Simulation summary

Within PET-OMat-S (machine-learned potential), NbP2Ta (Cm, #8) is found to have an atomic volume of 16.1 Å^3/atom.
Fe2PtPd (I4/mmm) was studied in DFT-PBE, where its lattice constant a equals 3.854 Å, its unit cell dimension c equals 7.490 Å, its theoretical density equals 12.34 g cm⁻³ and its average nearest-neighbor distance equals 2.687 Å.
Within DFT-PBEsol, CrMnO4 (Cmmm) (-2.25% uniaxial strain along [100]) is found to have a theoretical band gap E_g of 0.00 eV.
Ge3N8Si3 (R3, #146) (biaxial ε_∥ = +2%, (10-10) plane) was studied in HSE06@PBE, where its theoretical band gap E_g equals 4.11 eV.